Calculated properties

| formula | theory | work of separation [J/m^2] | shortest interfacial contact distance [Å] | interface dipole potential step ΔV [eV] |
|---|---|---|---|---|
| film of NaLuS2(10-11) on NaHF2(11-20), lattice match 3 | r²SCAN+rVV10 | 0.730 | 2.12 | 0.948 |
| film of BaHBr(001) on CuGaS2(110) | r²SCAN+rVV10 | 0.216 | 2.63 | -0.142 |